HSE gives Si5C3 (I-42m, #121) (uniaxial [001] strain of -1.5%) a calculated Eg of 0.86 eV.
HSE gives Pb3SrSe4 (Cmmm, #65) a calculated Eg of 1.20 eV.
HISS gives Ga3InNSb3 (P3m1, #156) a calculated Eg of 0.00 eV.
In experiments on unstrained AlN (zincblende, F-43m), the band gap is 5.34 eV. GW (G0W0@PBE) predicts that cubic AlN (F-43m, #216) (+2% (001) biaxial strain) has a calculated Eg of 4.39 eV.
evGW0@r2SCAN predicts that ZnCd2O3 (Cc, #9) has a calculated Eg of 0.62 eV.
In the lab, Bi2Te2Se (R-3m) shows a band gap of 0.3 eV (n-type). HSE06+D3(BJ) gives tetradymite-type Bi2Te2Se (shear strain of +1.8% between the [11-20] and [1-100] directions) a calculated Eg of 0.36 eV.
HSE gives Pd2Ti (Fmmm, #69) a calculated Eg of 0.00 eV.
PBEsol+D3(BJ) predicts that AuBa2N (R-3m, #166) has a calculated Eg of 0.41 eV.
HSE gives SrBaO2 (Pmma, #51) a calculated Eg of 3.87 eV.
HISS predicts that ZnCd3S3Te (R3m, #160) has a calculated Eg of 2.15 eV.
HSE03 gives Sc2ZnO (R3m, #160) a calculated Eg of 0.00 eV.
GGA-PBEsol gives Ca3Sn2PbTe6 (C2/m) (+1% biaxial strain in the (001) plane) a calculated Eg of 0.43 eV.
HSE predicts that Ag2Cs3I (P4/mmm, #123) has a calculated Eg of 0.42 eV.
In the lab, unstrained ZnGeAs2 (I-42d) shows a band gap of 1.15 eV. evGW0@r2SCAN predicts that chalcopyrite ZnGeAs2 (I-42d, #122) (uniaxial ε_[100] = -3%, ε⊥ = 0) has a calculated Eg of 1.32 eV.
PBE0 gives KRbCsAt3 (C2/m, #12) a calculated Eg of 4.55 eV.
TM gives Hf2NbSe2Te4 (P3m1) (+0.5% uniaxial strain along [11-20]) a calculated Eg of 0.00 eV.